{"formula": "InCr2FeO4Cl4", "case": "atomically thin sheet", "xc": "SevenNet-0 (machine-learned potential)", "remark": "not the ground state", "mixing enthalpy ΔH_mix with respect to InCr3O4Cl4 and InFe3O4Cl4 in the same 2D structure [meV atom⁻¹]": -1.266}